crystal  symmetry  case  functional  calculated band gap [eV]
tetragonal InGaPAs  P$\bar{4}$m2  (110) in-plane biaxial strain of -2.4%  DFT (PBE)  0.3
ZnGeO$_{3}$ ilmenite  -  -  HSE06@PBE  4.3